DFT results

PdCo7Si2Ge2 (space group Pm), neutral Ge vacancy (site 2 of 2), 24-atom cell, from the pure elements
functional: r2SCAN+rVV10
remark: doubtful: it includes the strain energy of another functional's geometry
formation energy: 1.89 eV

ordered Hf0.5Zr0.5As0.5P0.5 (space group P-6m2, No. 187), neutral hafnium-on-zirconium antisite, 32-atom supercell, referenced to the pure elements
functional: r2SCAN+SOC
remark: doubtful: it includes the strain energy of another functional's geometry
formation energy: 0.33 eV

MgZrPd (space group P31m), neutral Pd vacancy (9-fold site), 27-atom cell, from the pure elements
functional: r2SCAN+D3(BJ)+SOC
remark: doubtful: it includes the strain energy of another functional's geometry
formation energy: 3.05 eV

Cs2NaVO4 (space group P21/m, No. 11), neutral interstitial copper atom, 32-atom supercell, referenced to the pure elements
functional: r2SCAN+D3(BJ)-ATM
remark: doubtful: it includes the strain energy of another functional's geometry
formation energy: 3.29 eV

Hf3TaS4Se4 (space group Cm, No. 8), neutral vacancy on the selenium sublattice (site 1 of 4), 24-atom supercell, referenced to the pure elements
functional: PET-OMat-S (machine-learned potential)
remark: doubtful: it includes the strain energy of another functional's geometry
formation energy: 3.23 eV

ordered Sc0.5In0.375Al0.125N (space group Pm, No. 6), neutral nitrogen self-interstitial, 32-atom supercell, referenced to the pure elements
functional: DFT (LDA)
remark: doubtful: it includes the strain energy of another functional's geometry
formation energy: 1.95 eV

ordered Ga0.375Al0.625P0.5As0.5 (space group R3m, No. 160), neutral vacancy on the aluminum sublattice (site 3 of 5), 48-atom supercell, referenced to the pure elements
functional: DFT (r2SCAN)
formation energy: 5.34 eV

P (space group Amm2), neutral P vacancy (site 4 of 4), 24-atom cell, from the pure elements
functional: rVV10
formation energy: 1.62 eV

LaPt2ZnSi (space group P4/nmm, No. 129), neutral interstitial carbon atom, 30-atom supercell, referenced to the pure elements
functional: vdW-DF3-opt2
remark: doubtful: it includes the strain energy of another functional's geometry
formation energy: 1.67 eV

ordered Hf0.75Ti0.25S1.75Se0.25 (space group Cm, No. 8), neutral vacancy on the sulfur sublattice (site 3 of 7), 36-atom supercell, referenced to the pure elements
functional: HSE06+D3(BJ)
remark: doubtful: it includes the strain energy of another functional's geometry
formation energy: 3.40 eV

Fe3CoPtNi3 (space group Fmmm, No. 69), neutral vacancy on the iron sublattice (next to 2 Co, 2 Fe, 6 Ni and 2 Pt), 32-atom supercell, referenced to the pure elements
functional: BEEF-vdW
remark: doubtful: it includes the strain energy of another functional's geometry
formation energy: 1.38 eV

FeNiZn2 (space group P4mm, No. 99), neutral nickel-on-zinc antisite (next to 4 Fe and 8 Zn), 32-atom supercell, referenced to the pure elements
functional: BEEF-vdW
remark: doubtful: it includes the strain energy of another functional's geometry
formation energy: -0.57 eV